| crystal | space group | system | functional | remark | result |
|---|---|---|---|---|---|
| scandium copper carbide Sc2CuC2 | #12 | - | MGGAC | - | D(E) averaged from about 0.2 eV below to about 0.2 eV above EF 0.317 states/eV per atom |
| thallium tungsten bromide Tl2WBr6 | #225 | - | PBEsol | - | D(E) averaged from about 0.2 eV below to about 0.2 eV above EF 0.987 states/eV per atom; VRH shear modulus G 9.01 GPa; E_Hill 23.70 GPa; C11 28.96 GPa; C12 17.64 GPa; C44 12.30 GPa |
| calcium platinum arsenide CaPt2As | #122 | on the lattice of BaPt2As | HSE06 | - | D(E) averaged from about 0.2 eV below to about 0.2 eV above EF 0.243 states/eV per atom |
| Ta5Cr3 intermetallic | #123 | on the lattice of Ta5Mo3 | WC | - | D(E) averaged from about 0.2 eV below to about 0.2 eV above EF 1.266 states/eV per atom |
| TiPt2Al | P4/mmm | on the lattice of TiCu2Al | r2SCAN | - | D(E) averaged from about 0.2 eV below to about 0.2 eV above EF 0.744 states/eV per atom; average electron speed at the Fermi level 3.912 10⁵ m/s |
| TiNi4In3 intermetallic | #139 | - | PBEsol | - | D(E) averaged from about 0.2 eV below to about 0.2 eV above EF 0.433 states/eV per atom |
| molybdenum manganese iridium germanide MoMnIrGe | #216 | +2% uniaxial strain along [001] | PBEsol | doubtful | D(E) averaged from about 0.2 eV below to about 0.2 eV above EF 0.343 states/eV per atom; average electron speed at the Fermi level 3.330 10⁵ m/s; spin polarization near the Fermi level 44.82 %; largest atomic spin magnetic moment 2.645 μ_B; magnetocrystalline anisotropy energy (MAE, easy axis positive) 0.055 meV atom⁻¹; E_MCA/V (easy axis positive) 0.642 MJ/m³ |
| TaNb2W4Cu intermetallic | #166 | - | GAM | - | D(E) averaged from about 0.2 eV below to about 0.2 eV above EF 0.708 states/eV per atom |
| URuSn5 intermetallic | #123 | - | GAM | - | D(E) averaged from about 0.2 eV below to about 0.2 eV above EF 1.598 states/eV per atom; largest atomic spin magnetic moment 0.076 μ_B |
| NbSTe | #74 | - | PBEsol | - | D(E) averaged from about 0.2 eV below to about 0.2 eV above EF 0.519 states/eV per atom |
| VFeIrNi intermetallic | #47 | +1% biaxial strain in the (001) plane | LDA | doubtful | D(E) averaged from about 0.2 eV below to about 0.2 eV above EF 0.667 states/eV per atom; average electron speed at the Fermi level 3.004 10⁵ m/s; spin polarization near the Fermi level -38.69 %; largest atomic spin magnetic moment 1.904 μ_B |
| Fe3GeO4 | #121 | at 1.5 GPa | r2SCAN | not the ground state | D(E) averaged from about 0.2 eV below to about 0.2 eV above EF 0.355 states/eV per atom; spin polarization near the Fermi level -100 %; largest atomic spin magnetic moment 3.601 μ_B |
| NbCoSi | P-62m | - | PBEsol | - | D(E) averaged from about 0.2 eV below to about 0.2 eV above EF 0.494 states/eV per atom |
| Ag4Cu5 intermetallic | #139 | - | PBEsol | - | D(E) averaged from about 0.2 eV below to about 0.2 eV above EF 0.313 states/eV per atom |
| copper silicide Cu8Si | #139 | - | vdW-DF | doubtful: the k-mesh, or the interpolation on it, may be too coarse | D(E) averaged from about 0.2 eV below to about 0.2 eV above EF 0.253 states/eV per atom |
| titanium indium nitride Ti7InN2 | #225 | - | PBEsol | - | D(E) averaged from about 0.2 eV below to about 0.2 eV above EF 1.044 states/eV per atom; VRH shear modulus G 75.08 GPa; E_Hill 196.6 GPa; C11 274.8 GPa; C12 119.9 GPa; C44 73.56 GPa |
| yttrium zirconium nitride Y4ZrN5 | #87 | - | r2SCAN | - | D(E) averaged from about 0.2 eV below to about 0.2 eV above EF 0.144 states/eV per atom |
| iron tin germanide Fe6SnGe | #123 | - | GAM | - | D(E) averaged from about 0.2 eV below to about 0.2 eV above EF 0.494 states/eV per atom; spin polarization near the Fermi level -30.74 %; largest atomic spin magnetic moment 2.782 μ_B |
| palladium vanadium telluride PdV2Te6 | #12 | - | rev-vdW-DF2 | - | D(E) averaged from about 0.2 eV below to about 0.2 eV above EF 0.696 states/eV per atom |
| niobium sulfide NbS2 | #166 | +3% uniaxial strain along [1-100] | rVV10 | - | D(E) averaged from about 0.2 eV below to about 0.2 eV above EF 0.679 states/eV per atom; average electron speed at the Fermi level 3.982 10⁵ m/s; elastic strain energy 6.953 meV atom⁻¹; σ (uniaxial, tension positive) 3.637 GPa |
| iron arsenide Fe3As | #221 | - | LDA | - | D(E) averaged from about 0.2 eV below to about 0.2 eV above EF 1.357 states/eV per atom; average electron speed at the Fermi level 2.274 10⁵ m/s; spin polarization near the Fermi level -21.59 %; largest atomic spin magnetic moment 2.337 μ_B |
| Ag2In5 | C2/m | - | HSE06 | - | D(E) averaged from about 0.2 eV below to about 0.2 eV above EF 0.351 states/eV per atom |
| TiPt2Al5 intermetallic | #139 | +2.4% uniaxial strain along [100], other dimensions held | PBEsol | - | D(E) averaged from about 0.2 eV below to about 0.2 eV above EF 0.312 states/eV per atom; elastic strain energy 5.748 meV atom⁻¹; σ (uniaxial, tension positive) 4.930 GPa |
| SrLa2Cu3Ag3 intermetallic | #189 | - | WC | - | D(E) averaged from about 0.2 eV below to about 0.2 eV above EF 0.651 states/eV per atom |
| Ta2Ir2Zn intermetallic | #127 | - | WC | - | D(E) averaged from about 0.2 eV below to about 0.2 eV above EF 0.514 states/eV per atom |
| L12 TiAl3 | #221 | - | LDA | - | D(E) averaged from about 0.2 eV below to about 0.2 eV above EF 0.579 states/eV per atom; average electron speed at the Fermi level 5.259 10⁵ m/s |
| Rh2NiCuAl4 intermetallic | #38 | at 10 GPa | LDA | doubtful: the average over energy may be far from the value at the Fermi level itself, and can even change the other way | D(E) averaged from about 0.2 eV below to about 0.2 eV above EF 0.364 states/eV per atom |
| Li2CdIn intermetallic | #216 | - | r2SCAN | - | D(E) averaged from about 0.2 eV below to about 0.2 eV above EF 0.247 states/eV per atom; average electron speed at the Fermi level 11.35 10⁵ m/s |
| Ta3Fe intermetallic | #223 | - | HSE06 | - | D(E) averaged from about 0.2 eV below to about 0.2 eV above EF 0.518 states/eV per atom; VRH shear modulus G 80.20 GPa; E_Hill 216.1 GPa; C11 445.3 GPa; C12 131.3 GPa; C44 49.33 GPa |
| YGe2 | I41/amd | +1% biaxial strain in the (001) plane | PBEsol | - | D(E) averaged from about 0.2 eV below to about 0.2 eV above EF 0.330 states/eV per atom; elastic strain energy 1.979 meV atom⁻¹; half-trace of the in-plane stress tensor (compression negative) 1.483 GPa |
| fcc Rh | - | +1% biaxial strain in the (110) plane | OFR2 | - | D(E) averaged from about 0.2 eV below to about 0.2 eV above EF 1.327 states/eV per atom; average electron speed at the Fermi level 6.019 10⁵ m/s; elastic strain energy 4.757 meV atom⁻¹; half-trace of the in-plane stress tensor (compression negative) 5.955 GPa |
| manganese iron rhodium germanide MnFeRhGe | #216 | -0.8% biaxial strain in the (111) plane | r2SCAN | - | D(E) averaged from about 0.2 eV below to about 0.2 eV above EF 0.634 states/eV per atom; average electron speed at the Fermi level 2.092 10⁵ m/s; spin polarization near the Fermi level 66.54 %; largest atomic spin magnetic moment 3.346 μ_B; atomic orbital magnetic moment (most magnetic element) 0.026 μ_B; elastic strain energy 1.965 meV atom⁻¹ |